DFT results

compound; symmetry; method; bulk modulus K [GPa]; expt.
Mg2SiO4; Cmc21, no. 36; r²SCAN; 190; Mg2SiO4 (olivine, Pnma): bulk modulus 127 GPa (300 K)
Y2ScRh5B2; P4/mbm, no. 127; r²SCAN; 169; -
YFeC; P42/mmc, no. 131; r²SCAN; 118; -
Sc3Hf4ZrN8; R-3m, no. 166; r²SCAN; 251; -
Zr3PdCu2Al3; P-62m, no. 189; r²SCAN; 137; -
MnTaO4; C2/m, no. 12; r2SCAN+U; 175; -
Nb2CrFe3; P63/mmc, no. 194; r²SCAN; 173; -
NiMnO(BO3); Pc, no. 7; r2SCAN+U; 163; -
Ca3Cu2Ge4; C2/m, no. 12; r²SCAN; 64; -
Ta3VIr4; P2/m, no. 10; r²SCAN; 290; -
Mg2InCr3S8; R-3m, no. 166; r²SCAN; 82; -
LuB2C2; P4/mbm, no. 127; r²SCAN; 193; -
La3Sc2Ga4; C2/m; r²SCAN; 56; -
CaIr; P63/mmc, no. 194; r²SCAN; 85; -
LiRaAs; P63/mmc, no. 194; r2SCAN+rVV10; 37; -
Ba2CuGa3Ge4; P-4m2, no. 115; r²SCAN; 60; -
WMo2; Fmmm; r²SCAN; 288; -
ordered Ta0.5Nb0.5As2; Cm, no. 8; r²SCAN; 139; -
GdYO3; Pnma, no. 62; r²SCAN; 147; -
Sc6Ru7Al16; Fm-3m, no. 225; r²SCAN; 140; -
Pd5Au6Zn; Cmmm, no. 65; r²SCAN; 164; -
Pb2Cu(BO3)2; P21/c; r²SCAN; 60; -
HfMnRh2; P4/mmm, no. 123; r²SCAN; 189; -
C5H10N2O; Cc, no. 9; r2SCAN+rVV10; 12; -
Sc5NiZn4; P4/mmm, no. 123; r²SCAN; 88; -
HfVI6; P-31m, no. 162; r2SCAN+U+rVV10; 13; -
Hf2InN; P63/mmc, no. 194; r²SCAN; 156; -
Pd7Pt; Fm-3m, no. 225; r²SCAN; 191; -
RbH2PO4·H2O; P21/c, no. 14; r²SCAN; 21; -
Y2Ni2Ge; C2/c; r²SCAN; 103; -
Y2Zn16In; R3m, no. 160; r²SCAN; 93; -
Mg3RhCu; Cmcm; r²SCAN; 74; -